DFT results

formula & space group & functional & result \\
\hline
K2AuCuTe2 & P-6m2 & MACE-MPA-0 (machine-learned potential) & single-crystal elastic constant C44 7.78 GPa; Poisson's ratio νH in the Hill approximation 0.262; vL (polycrystal) 2.906 km/s; polycrystalline transverse sound velocity 1.651 km/s; elastic Debye temperature θD 172.9 K \\
Rb2ZnGeS4 & I-42m & r²SCAN & volume per atom 25 Å³ per atom \\